When In4NP2As (Pm) is calculated with PBEsol, the Debye temperature from elastic constants is 276.9 K.
We ran MACE-MPA-0 (machine-learned potential) on the Hf-Ti-Ag compound HfTiAg (P4/nmm) and found that its Debye temperature from elastic constants is 279.3 K.
We ran PBEsol on the sodium rhodium sulfide NaRhS₂ (P3̄m1) and found that its Debye temperature from elastic constants is 367.4 K.
We ran PBEsol on CdPb4Se3Te2 (Cm) and found that its Debye temperature from elastic constants is 180.2 K and its directionally averaged hole effective mass (harmonic mean) is 0.164 mₑ.
We ran r²SCAN on the Zr-Mo-Cu compound Zr₆MoCu (Pmmm) and found that its Debye temperature from elastic constants is 296.8 K.
We ran r²SCAN on NaGaAsH (P6₃mc) and found that its Debye temperature from elastic constants is 335.5 K.
When Sc2InO (R-3m) is calculated with PBEsol, the Debye temperature from elastic constants is 463.1 K.
When the gold nickel sulfide AuNiS₂ (P2/c) is calculated with PBEsol, the Debye temperature from elastic constants is 266.1 K.
We ran optB88-vdW on the Sc-Au-Tl compound Sc₂AuTl (P4/mmm) and found that its Debye temperature from elastic constants is 213.0 K.
We ran PET-OMat-S (machine-learned potential) on the strontium nickel palladium silicide SrNiPdSi (P6̄m2) and found that its Debye temperature from elastic constants is 257.8 K.
When Ti₂SbBi (R3̄m) is calculated with r²SCAN, the Debye temperature from elastic constants is 269.0 K.
We ran PBEsol on the lead cadmium tin sulfide Pb₂Cd₃SnS₆ (P3m1) and found that its Debye temperature from elastic constants is 257.0 K.
We ran PBEsol on BaRuO₃ (barium ruthenate) (P2₁/m) (at the lattice parameters of SrRuO₃) and found that its Debye temperature from elastic constants is 444.6 K.
We ran PBEsol on the chromium cobalt germanide CrCoGe (P6̄2m) and found that its Debye temperature from elastic constants is 461.8 K.
When the lithium mercury thallium sulfide LiHg₂TlS₄ (I4̄2m) is calculated with PBEsol, the Debye temperature from elastic constants is 173.1 K.
When the Ba-Pd-Li-Ga compound BaPdLiGa (R3m) is calculated with PBEsol, the Debye temperature from elastic constants is 182.8 K.